Q: What does DFT (r2SCAN) give for Pd7GaAs2 [I4/mmm]?
A: The electronic density of states near the Fermi level (within about 0.2 eV) is 0.361 states/eV per atom.

Q: What does DFT-PBEsol give for Fe3RhCo2 [P4/mmm]?
A: The ΔHf is 0.00 eV atom⁻¹.

Task: estimate the r2SCAN+SOC result for a tungsten substitutional on niobium (W(Nb)) (site 4 of 4) in ZrTaNb4N6 [P3m1] (1/16 substitution).
Answer: electronic density of states near the Fermi level (within about 0.4 eV) 0.234 states/eV per atom

Task: estimate the r2SCAN+D3(BJ)-ATM result for a (010) slab of Ga3Al2PAs4 [Cm] (film thickness 8.0 Å).
Answer: electron affinity χ 4.04 eV

Q: What does DFT-PBEsol give for a (100) slab of SrO2 [Cmcm] (film thickness 7.7 Å)?
A: The electron affinity χ is 1.61 eV.

Task: estimate the vdW-DF-C09 result for TeSe2 [C2].
Answer: computed widest band gap in the vicinity of the Fermi level 0.561 eV and computed occupied-unoccupied gap 0.561 eV

Q: What does DFT (r2SCAN) give for a (001) slab of Ti4VN4 [I4/m] (film thickness 6.3 Å)?
A: The electronic density of states near the Fermi level (within about 0.2 eV) is 0.398 states/eV per atom, the degree of spin polarisation around EF is 11.90 % and the highest spin moment of any atom is 1.456 Bohr magnetons.

Task: estimate the hybrid DFT (HSE06) result for a (100) slab of LaAg3Al [I4mm] (film thickness 6.4 Å).
Answer: E_vac − EF 3.36 eV